compound; space group; method; remark; E_f [eV atom⁻¹]; expt.
silicon mononitride; Pnnm; RPA@r2SCAN; -; -0.91; -
A15 Nb₃Si; Pm3̄n; r2SCAN+rVV10; -; -0.42; -
Ag1 In1 Se1 Te1; I2₁2₁2₁; r2SCAN meta-GGA; -; -0.44; -
Sb4 Sc7 Zr1; I4̄2m; DFT (PBEsol); -; -0.83; -
Hg7 Se1 Te6; R3m; r2SCAN meta-GGA; -; -0.20; -
InPS2Se2; P1; DFT (PBEsol); -; -0.31; -
In1 La1 N1 Sc2; P4/mmm; DFT (PBEsol); -; -0.98; -
calcium fluoride; Pnnm; r2SCAN meta-GGA; -; -4.16; CaF2 (Fm-3m): formation enthalpy -1220 kJ/mol (298 K)
Ni2AuSn; Fm-3m; HSE06 hybrid DFT; doubtful: it includes the strain energy of another functional's geometry; -0.15; -
Cd1 Ge1 Li2 S3 Se1; Cm; DFT (PBEsol); -; -0.83; -
As1 Ca2 K1 Rb1 Sb1; P4mm; DFT (PBEsol); -; -0.82; -
Al1 N3 Sc2; Cmcm; PET-OMat-S (machine-learned potential); -; -1.63; -
Ge3 In2 Na2 O12 Si1; P1; DFT-LDA; doubtful: it includes the strain energy of another functional's geometry; -2.22; -
Ag2 S1 Sn1 Te2; Cmc2₁; optPBE-vdW; -; -0.16; -
Ti3WAl4; C2/m; r2SCAN+SOC; -; -0.36; -
Cd1 Hg6 Te7; R3m; r2SCAN meta-GGA; -; -0.25; -